Q: What does PBEsol give for rhombohedral GaInNSb (R3m, no. 160) (+2.4% biaxial strain in the (10-10) plane) (remark: doubtful)?
A: The average vF is 4.718 10⁵ m/s and the ΔE vs. the undeformed cell is 7.312 meV per atom.

Q: What does r2SCAN+D4 give for CuBr2 (P4/mmm)?
A: The average vF is 5.053 10⁵ m/s.

Task: estimate the PBEsol result for α-manganese monotelluride (P6₃/mmc, no. 194) (-1% biaxial strain in the (0001) plane).
Answer: average vF 3.012 10⁵ m/s and largest local spin magnetic moment μ_spin 3.874 μ_B
When unstrained MnTe (NiAs type, P63/mmc) is measured, the ordered moment is 5 μB (for Mn).

Q: What does PBE give for hexagonal HfN (hafnium(III) nitride) (P6₃/mmc, no. 194) (+1.6% uniaxial strain along [0001], other dimensions held) (remark: doubtful)?
A: The average vF is 6.391 10⁵ m/s.

Task: estimate the LDA result for trigonal NiPtRu₂ (P3m1, no. 156) (-1.5% biaxial strain in the (0001) plane, other dimensions held).
Answer: average vF 3.286 10⁵ m/s

Q: What does LDA give for orthorhombic TaScLi₂ (Pmm2, no. 25) (+1.5% uniaxial strain along [100])?
A: The average vF is 3.341 10⁵ m/s, the ΔE vs. the undeformed cell is 0.942 meV per atom and the applied uniaxial stress (σ > 0 for tension) is 1.299 GPa.

Task: estimate the PBEsol result for trigonal EuGeN₂ (P3m1, no. 156).
Answer: average vF 0.947 10⁵ m/s and largest local spin magnetic moment μ_spin 6.380 μ_B

Task: estimate the LDA result for tetragonal Ge₂Si (I4/mmm, no. 139).
Answer: average vF 11.03 10⁵ m/s

Q: What does PBEsol give for cubic NiFe₃ (Fm-3m, no. 225) (at 12 GPa)?
A: The average vF is 1.845 10⁵ m/s, the spin polarisation near the Fermi level is -56.02 % and the largest local spin magnetic moment μ_spin is 2.549 μ_B.

Q: What does PBEsol give for rhombohedral GaHgTe₂ (R-3m, no. 166)?
A: The average vF is 10.37 10⁵ m/s, the Drude plasma energy ħω_p averaged over directions is 5.484 eV, the in-plane Drude plasma frequency is 5.478 eV, the c-axis Drude plasma frequency is 5.497 eV, the ⟨ρλ⟩ (orientational average) is 19.87 10⁻¹⁶ Ω m² and the resistivity–mean free path product in the basal plane is 19.79 10⁻¹⁶ Ω m².

Task: estimate the PBEsol result for trigonal Co₂Fe (P-3m1, no. 164).
Answer: average vF 2.898 10⁵ m/s, spin polarisation near the Fermi level -48.68 %, largest local spin magnetic moment μ_spin 2.301 μ_B, Drude plasma energy ħω_p averaged over directions 6.018 eV, in-plane Drude plasma frequency 6.130 eV and c-axis Drude plasma frequency 5.788 eV

Task: estimate the optB88-vdW result for AuCu3-type YSn3 (Pm-3m).
Answer: average vF 6.685 10⁵ m/s

Q: What does PBE give for trigonal AuNbCSn (P3m1, no. 156) (at 0.5 GPa)?
A: The average vF is 3.082 10⁵ m/s.

Q: What does r2SCAN give for CsCl-type PdMg (+1% uniaxial strain along [001]) (remark: doubtful)?
A: The average vF is 6.412 10⁵ m/s.

Task: estimate the r2SCAN result for B2 AlIr.
Answer: average vF 4.199 10⁵ m/s, Hill-averaged shear modulus GH 110.6 GPa, E_Hill 289.7 GPa, elastic tensor component C11 354.4 GPa, elastic tensor component C12 204.1 GPa and elastic tensor component C44 143.2 GPa

Q: What does PBE give for trigonal GaInNAs (P3m1, no. 156) (remark: doubtful)?
A: The average vF is 3.488 10⁵ m/s.

Q: What does PBE give for D022 VAl3 (I4/mmm)?
A: The average vF is 2.142 10⁵ m/s.

Task: estimate the PBEsol result for face-centered cubic metallic silver.
Answer: average vF 14.14 10⁵ m/s, Hill-averaged shear modulus GH 35.65 GPa, E_Hill 97.26 GPa, elastic tensor component C11 144.6 GPa, elastic tensor component C12 106.7 GPa and elastic tensor component C44 54.34 GPa
Measurements on it find a shear modulus of 30.3 GPa (293 K, isotropic aggregate), a Young's modulus of 78 GPa (approximate), a C11 of 120 GPa (fcc, single crystal, 298 K), a C12 of 93 GPa (cubic, single crystal, 298 K, adiabatic) and a C44 of 46 GPa (cubic, single crystal, 298 K).

Q: What does PBE give for tetragonal AlAgCoTi (P4mm, no. 99) (remark: doubtful)?
A: The average vF is 2.389 10⁵ m/s.

Q: What does RPBE give for trigonal CuAgNi (P3m1, no. 156) (remark: doubtful)?
A: The average vF is 4.661 10⁵ m/s.

Task: estimate the PBEsol result for L11 CuNi (+2% biaxial strain in the (0001) plane).
Answer: average vF 3.319 10⁵ m/s, largest local spin magnetic moment μ_spin 0.101 μ_B, ΔE vs. the undeformed cell 9.839 meV per atom and average in-plane stress (tensile positive) 7.164 GPa

Task: estimate the LDA result for Ta2PtCu (P4/mmm) (remark: doubtful).
Answer: average vF 3.578 10⁵ m/s

Task: estimate the revPBE result for rock salt vanadium(III) nitride (Fm-3m, no. 225).
Answer: average vF 4.312 10⁵ m/s

Task: estimate the PBEsol result for TiTaRu2 (Fm-3m).
Answer: average vF 3.347 10⁵ m/s

Task: estimate the revTPSS result for rhombohedral SnPbCTe (R3m, no. 160).
Answer: average vF 3.211 10⁵ m/s

Q: What does PBEsol give for tetragonal ordered Hg₀.₇₅Zn₀.₂₅ (I4/mmm, no. 139) (remark: doubtful)?
A: The average vF is 12.11 10⁵ m/s.

Q: What does PBE give for tetragonal Nb₂CN (P4/mmm, no. 123) (+1.5% shear strain between [001] and [110])?
A: The average vF is 7.597 10⁵ m/s, the ΔE vs. the undeformed cell is 1.038 meV per atom and the shear stress is 2.053 GPa.

Q: What does PBEsol give for tetragonal PbP (P4/mmm, no. 123) (remark: doubtful)?
A: The average vF is 10.91 10⁵ m/s.

Task: estimate the PW91 result for hexagonal CdAu (P-6m2, no. 187) (remark: doubtful).
Answer: average vF 12.24 10⁵ m/s

Task: estimate the PW91 result for CuAu-type BiLi.
Answer: average vF 13.20 10⁵ m/s

Task: estimate the revPBE result for hexagonal InSe (indium(II) selenide) (P6₃/mmc, no. 194) (remark: doubtful).
Answer: average vF 6.624 10⁵ m/s

Task: estimate the PBE result for CuInO2 (R-3m) (at 20 GPa).
Answer: average vF 1.898 10⁵ m/s